First-principles data

compound	space group	functional	remark	result
CuNbTe2	P21/m	DFT (r2SCAN)	-	states at Fermi level with spin-orbit coupling 0.33 per eV per atom
HgGaSbTe	R3m	r2SCAN+rVV10	-	states at Fermi level with spin-orbit coupling 0.00 per eV per atom
BiMoO4	Cmcm	r2SCAN+U	-	states at Fermi level with spin-orbit coupling 0.09 per eV per atom
TaCrP	Pnma	DFT (r2SCAN)	-	states at Fermi level with spin-orbit coupling 0.38 per eV per atom; cohesive energy with spin-orbit coupling 5.48 eV/atom
RhSbTe4	P2/m	r2SCAN+rVV10	-	states at Fermi level with spin-orbit coupling 0.41 per eV per atom
Hf5S8	R-3m	DFT (r2SCAN)	-	states at Fermi level with spin-orbit coupling 0.31 per eV per atom; cohesive energy with spin-orbit coupling 5.89 eV/atom
HfNb2Te6	C2/m	r2SCAN+rVV10	-	states at Fermi level with spin-orbit coupling 0.28 per eV per atom
ZrCoIrIn	F-43m	DFT (r2SCAN)	-	states at Fermi level with spin-orbit coupling 0.30 per eV per atom
Hf2TiTe6	C2/m	r2SCAN+rVV10	-	states at Fermi level with spin-orbit coupling 0.31 per eV per atom
La5Sn2O12	C2/m	DFT (r2SCAN)	-	states at Fermi level with spin-orbit coupling 0.51 per eV per atom
Ag2BiTe3	P21/m	r2SCAN+rVV10	-	states at Fermi level with spin-orbit coupling 0.48 per eV per atom
TaP2Se6	R3	r2SCAN+rVV10	-	states at Fermi level with spin-orbit coupling 0.38 per eV per atom
Sr2IrAl	R3m	r2SCAN+rVV10	-	states at Fermi level with spin-orbit coupling 0.67 per eV per atom
CrTa2S6	C2/m	r2SCAN+rVV10	-	states at Fermi level with spin-orbit coupling 0.26 per eV per atom; cohesive energy with spin-orbit coupling 5.32 eV/atom
Ti2Te3S	Pm	r2SCAN+rVV10	-	states at Fermi level with spin-orbit coupling 0.32 per eV per atom
HfRuP	P-62m	DFT (r2SCAN)	-	states at Fermi level with spin-orbit coupling 0.68 per eV per atom; cohesive energy with spin-orbit coupling 6.31 eV/atom
Ba6IrO2	C2/c	r2SCAN+rVV10	-	states at Fermi level with spin-orbit coupling 0.46 per eV per atom
MnGeTe4	P2/m	r2SCAN+rVV10	-	states at Fermi level with spin-orbit coupling 0.50 per eV per atom
CsCl-type YbZn	-	DFT (r2SCAN)	-	states at Fermi level with spin-orbit coupling 1.59 per eV per atom
Ba3Bi2O7	I4/mmm	DFT (r2SCAN)	-	states at Fermi level with spin-orbit coupling 0.15 per eV per atom
Ba6Au2Zn	Fmmm	r2SCAN+rVV10	-	states at Fermi level with spin-orbit coupling 0.95 per eV per atom
Ag2SnSe3	Imm2	r2SCAN+rVV10	-	states at Fermi level with spin-orbit coupling 0.03 per eV per atom
V3Mo3Sb2	R32	DFT (r2SCAN)	-	states at Fermi level with spin-orbit coupling 0.64 per eV per atom
YbCuSi	P63/mmc	DFT (r2SCAN)	-	states at Fermi level with spin-orbit coupling 2.17 per eV per atom
AlTeSe4	P2/m	r2SCAN+rVV10	-	states at Fermi level with spin-orbit coupling 0.31 per eV per atom
Ta2Te2Se	C2/m	r2SCAN+rVV10	-	states at Fermi level with spin-orbit coupling 0.37 per eV per atom
Hg2SeS	P3m1	r2SCAN+rVV10	-	states at Fermi level with spin-orbit coupling 0.00 per eV per atom
Pr2Co2I	P63/mmc	r2SCAN+rVV10	4f levels left out	states at Fermi level with spin-orbit coupling 0.59 per eV per atom
SbAs2	C2/m	r2SCAN+rVV10	-	states at Fermi level with spin-orbit coupling 0.07 per eV per atom
InSb2Te4	R-3m	r2SCAN+rVV10	-	states at Fermi level with spin-orbit coupling 0.46 per eV per atom
Ta2MoSe6	C2/m	r2SCAN+rVV10	-	states at Fermi level with spin-orbit coupling 0.29 per eV per atom
Ir2Al9	P21/c	DFT (r2SCAN)	-	states at Fermi level with spin-orbit coupling 0.21 per eV per atom; cohesive energy with spin-orbit coupling 4.64 eV/atom